First-principles data

Q: What does r2SCAN+rVV10 give for amorphous Si89Zr11 oxynitride with 20% N (remark: a learned potential made the glass)?
A: The mean Born effective charge of nitrogen is -2.14 e, the mean Born effective charge of oxygen is -1.81 e, the mean Born effective charge of silicon is 3.28 e and the mean Born effective charge of zirconium is 4.39 e.

Task: estimate the r2SCAN+rVV10 result for melt-quenched amorphous Si–La–O (30.2 at.% Si, 3.7 at.% La and 66 at.% O) (remark: a learned potential made the glass).
Answer: mean Born effective charge of lanthanum 3.68 e, mean Born effective charge of oxygen -1.70 e and mean Born effective charge of silicon 3.27 e

Task: estimate the r2SCAN+rVV10 result for melt-quenched amorphous Si–La–Ti–O (17.6 at.% Si, 11.6 at.% La, 6 at.% Ti and 64.7 at.% O) (remark: a learned potential made the glass).
Answer: mean Born effective charge of lanthanum 4.08 e, mean Born effective charge of oxygen -2.03 e, mean Born effective charge of silicon 3.36 e and mean Born effective charge of titanium 4.17 e

Q: What does r2SCAN+rVV10 give for melt-quenched amorphous Hf–Si–Ta–O (16.5 at.% Hf, 14.9 at.% Si, 1.7 at.% Ta and 66.9 at.% O) (remark: a learned potential made the glass)?
A: The mean Born effective charge of hafnium is 4.65 e, the mean Born effective charge of oxygen is -2.07 e, the mean Born effective charge of silicon is 3.53 e and the mean Born effective charge of tantalum is 5.21 e.

Task: estimate the r2SCAN+rVV10 result for amorphous As28Sb8Te40Se24 (remark: a learned potential made the glass).
Answer: mean Born effective charge of arsenic 1.35 e, mean Born effective charge of antimony 3.10 e, mean Born effective charge of selenium -1.64 e and mean Born effective charge of tellurium -0.60 e

Q: What does r2SCAN+rVV10 give for melt-quenched amorphous GeSbSeS (atomic ratio Ge:Sb:Se:S = 23:29:24:24) (remark: a learned potential made the glass)?
A: The mean Born effective charge of germanium is 2.24 e, the mean Born effective charge of sulfur is -2.18 e, the mean Born effective charge of antimony is 1.59 e and the mean Born effective charge of selenium is -1.87 e.

Q: What does r2SCAN+rVV10 give for melt-quenched amorphous Si–Ti–O (29.3 at.% Si, 4 at.% Ti and 66.7 at.% O) (remark: a learned potential made the glass; the cells have voids)?
A: The mean Born effective charge of oxygen is -1.70 e, the mean Born effective charge of silicon is 3.34 e and the mean Born effective charge of titanium is 3.70 e.

Q: What does r2SCAN+rVV10 give for melt-quenched amorphous Ga–Sn–Zn–Zr–O (19.5 at.% Ga, 8.9 at.% Sn, 7 at.% Zn, 3.5 at.% Zr and 61.1 at.% O) (remark: a learned potential made the glass)?
A: The mean Born effective charge of gallium is 3.00 e, the mean Born effective charge of oxygen is -2.07 e, the mean Born effective charge of tin is 4.00 e, the mean Born effective charge of zinc is 2.18 e and the mean Born effective charge of zirconium is 4.92 e.

Task: estimate the r2SCAN+rVV10 result for melt-quenched amorphous Al–Zn–In–O (16.8 at.% Al, 15.1 at.% Zn, 11.2 at.% In and 57 at.% O) (remark: a learned potential made the glass).
Answer: mean Born effective charge of aluminum 2.78 e, mean Born effective charge of indium 3.17 e, mean Born effective charge of oxygen -2.00 e and mean Born effective charge of zinc 2.11 e

Q: What does r2SCAN+rVV10 give for melt-quenched amorphous Al–B–Si–O–N (21.5 at.% Al, 10.2 at.% B, 7.4 at.% Si, 57.8 at.% O and 3 at.% N) (remark: a learned potential made the glass)?
A: The mean Born effective charge of aluminum is 2.78 e, the mean Born effective charge of boron is 2.16 e, the mean Born effective charge of nitrogen is -1.99 e, the mean Born effective charge of oxygen is -1.72 e and the mean Born effective charge of silicon is 3.15 e.

Q: What does r2SCAN+rVV10 give for melt-quenched amorphous GeTeSe (atomic ratio Ge:Te:Se = 18:12:70) (remark: a learned potential made the glass)?
A: The mean Born effective charge of germanium is 2.42 e, the mean Born effective charge of selenium is -0.75 e and the mean Born effective charge of tellurium is 0.67 e.

Q: What does r2SCAN+rVV10 give for melt-quenched amorphous Al–Y–Sr–O (25.5 at.% Al, 10.3 at.% Y, 5.3 at.% Sr and 58.9 at.% O) (remark: a learned potential made the glass)?
A: The mean Born effective charge of aluminum is 2.65 e, the mean Born effective charge of oxygen is -1.99 e, the mean Born effective charge of strontium is 2.46 e and the mean Born effective charge of yttrium is 3.56 e.

Task: estimate the r2SCAN+rVV10 result for melt-quenched amorphous Al–Si–O–N (34.1 at.% Al, 9.6 at.% Si, 28.1 at.% O and 28.1 at.% N) (remark: a learned potential made the glass).
Answer: mean Born effective charge of aluminum 2.74 e, mean Born effective charge of nitrogen -2.33 e, mean Born effective charge of oxygen -2.04 e and mean Born effective charge of silicon 3.11 e

Q: What does r2SCAN+rVV10 give for melt-quenched amorphous Si–Ca–O–N (34.3 at.% Si, 5.1 at.% Ca, 34.6 at.% O and 26.1 at.% N) (remark: a learned potential made the glass)?
A: The mean Born effective charge of calcium is 2.39 e, the mean Born effective charge of nitrogen is -2.19 e, the mean Born effective charge of oxygen is -1.85 e and the mean Born effective charge of silicon is 3.15 e.

Task: estimate the r2SCAN+rVV10 result for melt-quenched amorphous Si–Al–Zr–O (23.4 at.% Si, 6.5 at.% Al, 4.5 at.% Zr and 65.6 at.% O) (remark: a learned potential made the glass; the cells have voids).
Answer: mean Born effective charge of aluminum 2.67 e, mean Born effective charge of oxygen -1.73 e, mean Born effective charge of silicon 3.28 e and mean Born effective charge of zirconium 4.30 e

Q: What does r2SCAN+rVV10 give for melt-quenched amorphous Ta–Hf–O (16.8 at.% Ta, 13.7 at.% Hf and 69.5 at.% O) (remark: a learned potential made the glass)?
A: The mean Born effective charge of hafnium is 5.21 e, the mean Born effective charge of oxygen is -2.46 e and the mean Born effective charge of tantalum is 5.90 e.